formula, space group, experiment, functional, result
epsilon-InSe, P-6m2, "InSe (γ, R3m): hole mass = 0.17 m_e (along c, photoluminescence)", r2SCAN+rVV10, n-type DOS effective mass 0.12 m₀; electron effective density of states (Nc) at 300 K 1.1e+18 per cm³; energy distance from the lowest conduction band to the next 1.04 eV; hole mass 0.30 m₀; density of states effective mass of holes 0.67 m₀; 300 K effective density of valence-band states NV 1.4e+19 per cm³
triclinic GeI6MnRb2, P1, -, r2SCAN+U+rVV10, n-type DOS effective mass 0.91 m₀; electron effective density of states (Nc) at 300 K 2.2e+19 per cm³; energy difference from the first conduction band to the next with the same spin 0.38 eV; hole mass 3.5 m₀; density of states effective mass of holes 4.1 m₀; 300 K effective density of valence-band states NV 2.1e+20 per cm³
rhombohedral C2InKO6, R-3, -, r2SCAN, n-type DOS effective mass 2.0 m₀; electron effective density of states (Nc) at 300 K 7.2e+19 per cm³; energy distance from the lowest conduction band to the next 1.57 eV; hole mass 5.6 m₀; density of states effective mass of holes 15 m₀; 300 K effective density of valence-band states NV 1.4e+21 per cm³
monoclinic Na5O4Rh, C2/m, -, r2SCAN, n-type DOS effective mass 15 m₀; electron effective density of states (Nc) at 300 K 1.5e+21 per cm³; energy difference from the first conduction band to the next with the same spin 0.11 eV; hole mass 14 m₀; density of states effective mass of holes 11 m₀; 300 K effective density of valence-band states NV 8.9e+20 per cm³
monoclinic PbSe4Tl2U, P2/m, -, r2SCAN+rVV10, n-type DOS effective mass 1.5 m₀; electron effective density of states (Nc) at 300 K 4.8e+19 per cm³; energy difference from the first conduction band to the next with the same spin 0.16 eV; exchange splitting between the conduction band minima of the two spin channels 0.61 eV; hole mass 1.9 m₀; density of states effective mass of holes 3.4 m₀
trigonal Cl6CrKSr, P-31c, -, r2SCAN+U+rVV10, n-type DOS effective mass 15 m₀; electron effective density of states (Nc) at 300 K 1.5e+21 per cm³; energy difference from the first conduction band to the next with the same spin 0.00 eV; exchange splitting between the conduction band minima of the two spin channels 1.31 eV; hole mass 8.3 m₀; density of states effective mass of holes 10 m₀
trigonal Ac2O2S, P-3m1, -, r2SCAN, n-type DOS effective mass 0.46 m₀; electron effective density of states (Nc) at 300 K 7.9e+18 per cm³; energy distance from the lowest conduction band to the next 1.56 eV; hole mass 2.6 m₀; density of states effective mass of holes 4.8 m₀; 300 K effective density of valence-band states NV 2.6e+20 per cm³
tetragonal H2S3Si2, P-421c, -, r2SCAN+rVV10, n-type DOS effective mass 0.91 m₀; electron effective density of states (Nc) at 300 K 2.2e+19 per cm³; energy distance from the lowest conduction band to the next 0.27 eV; hole mass 3.0 m₀; density of states effective mass of holes 5.1 m₀; 300 K effective density of valence-band states NV 2.9e+20 per cm³
rhombohedral Ag6O6Te, R-3, -, r2SCAN, n-type DOS effective mass 0.58 m₀; electron effective density of states (Nc) at 300 K 1.1e+19 per cm³; energy distance from the lowest conduction band to the next 3.36 eV; hole mass 1.8 m₀; density of states effective mass of holes 7.6 m₀; 300 K effective density of valence-band states NV 5.2e+20 per cm³
trigonal BaBrH3Sr, P3m1, -, r2SCAN, n-type DOS effective mass 1.3 m₀; electron effective density of states (Nc) at 300 K 3.9e+19 per cm³; energy distance from the lowest conduction band to the next 0.75 eV; hole mass 0.45 m₀; density of states effective mass of holes 0.85 m₀; 300 K effective density of valence-band states NV 2e+19 per cm³
monoclinic HoO2PmTe, P21/m, -, r2SCAN, n-type DOS effective mass 1.0 m₀; electron effective density of states (Nc) at 300 K 2.7e+19 per cm³; energy distance from the lowest conduction band to the next 0.00 eV; hole mass 0.61 m₀; density of states effective mass of holes 2.2 m₀; 300 K effective density of valence-band states NV 8e+19 per cm³
orthorhombic AuFrNpTe3, Cmcm, -, r2SCAN+rVV10, n-type DOS effective mass 7.6 m₀; electron effective density of states (Nc) at 300 K 5.2e+20 per cm³; energy difference from the first conduction band to the next with the same spin 0.00 eV; hole mass 1.2 m₀; density of states effective mass of holes 3.1 m₀; 300 K effective density of valence-band states NV 1.4e+20 per cm³
tetragonal GaH5Li2, I41/amd, -, r2SCAN, n-type DOS effective mass 0.62 m₀; electron effective density of states (Nc) at 300 K 1.2e+19 per cm³; energy distance from the lowest conduction band to the next 0.78 eV; hole mass 2.0 m₀; density of states effective mass of holes 6.8 m₀; 300 K effective density of valence-band states NV 4.5e+20 per cm³
monoclinic Na3Sc2Se6U, C2/m, -, r2SCAN, n-type DOS effective mass 0.81 m₀; electron effective density of states (Nc) at 300 K 1.8e+19 per cm³; energy difference from the first conduction band to the next with the same spin 0.31 eV; exchange splitting between the conduction band minima of the two spin channels 0.17 eV; hole mass 4.6 m₀; density of states effective mass of holes 4.5 m₀
orthorhombic AsRhTe, Pca21, -, r2SCAN, n-type DOS effective mass 1.9 m₀; electron effective density of states (Nc) at 300 K 6.8e+19 per cm³; energy distance from the lowest conduction band to the next 0.09 eV; hole mass 0.33 m₀; density of states effective mass of holes 1.0 m₀; 300 K effective density of valence-band states NV 2.5e+19 per cm³
monoclinic F6KOsTl, C2, -, r2SCAN, n-type DOS effective mass 10 m₀; electron effective density of states (Nc) at 300 K 8.2e+20 per cm³; energy difference from the first conduction band to the next with the same spin 0.00 eV; exchange splitting between the conduction band minima of the two spin channels 1.76 eV; hole mass 32 m₀; density of states effective mass of holes 10 m₀
Ag2ZrSe3, P1, -, r2SCAN, n-type DOS effective mass 1.9 m₀; electron effective density of states (Nc) at 300 K 6.5e+19 per cm³; energy distance from the lowest conduction band to the next 0.25 eV; hole mass 1.0 m₀; density of states effective mass of holes 2.3 m₀; 300 K effective density of valence-band states NV 8.6e+19 per cm³
rhombohedral Al2B2BaO7, R32, -, r2SCAN, n-type DOS effective mass 0.54 m₀; electron effective density of states (Nc) at 300 K 1e+19 per cm³; energy distance from the lowest conduction band to the next 1.47 eV; hole mass 7.4 m₀; density of states effective mass of holes 17 m₀; 300 K effective density of valence-band states NV 1.8e+21 per cm³
tetragonal GaK2O4Tl, I-4, -, r2SCAN, n-type DOS effective mass 0.45 m₀; electron effective density of states (Nc) at 300 K 7.5e+18 per cm³; energy distance from the lowest conduction band to the next 4.69 eV; hole mass 2.3 m₀; density of states effective mass of holes 2.3 m₀; 300 K effective density of valence-band states NV 8.9e+19 per cm³
Tl3Co2PaO6, C2/m, -, r2SCAN+U, n-type DOS effective mass 1.3 m₀; electron effective density of states (Nc) at 300 K 3.9e+19 per cm³; energy difference from the first conduction band to the next with the same spin 0.17 eV; hole mass 1.3 m₀; density of states effective mass of holes 1.8 m₀; 300 K effective density of valence-band states NV 6.2e+19 per cm³
monoclinic CrLi4O6Sc, C2, -, r2SCAN+U, n-type DOS effective mass 6.3 m₀; electron effective density of states (Nc) at 300 K 4e+20 per cm³; energy difference from the first conduction band to the next with the same spin 0.08 eV; exchange splitting between the conduction band minima of the two spin channels 0.98 eV; hole mass 6.8 m₀; density of states effective mass of holes 10 m₀
trigonal Ag2GdHoO4, P-3m1, -, r2SCAN, n-type DOS effective mass 0.66 m₀; electron effective density of states (Nc) at 300 K 1.3e+19 per cm³; energy difference from the first conduction band to the next with the same spin 0.70 eV; hole mass 2.8 m₀; density of states effective mass of holes 13 m₀; 300 K effective density of valence-band states NV 1.1e+21 per cm³
orthorhombic AgInTe2, Pna21, -, r2SCAN+rVV10, n-type DOS effective mass 0.075 m₀; electron effective density of states (Nc) at 300 K 5.2e+17 per cm³; energy distance from the lowest conduction band to the next 0.56 eV; hole mass 0.65 m₀; density of states effective mass of holes 0.78 m₀; 300 K effective density of valence-band states NV 1.7e+19 per cm³
Cs4ReO5, I4, -, r2SCAN+rVV10, n-type DOS effective mass 7.9 m₀; electron effective density of states (Nc) at 300 K 5.5e+20 per cm³; energy difference from the first conduction band to the next with the same spin 0.00 eV; exchange splitting between the conduction band minima of the two spin channels 0.15 eV; hole mass 7.2 m₀; density of states effective mass of holes 4.4 m₀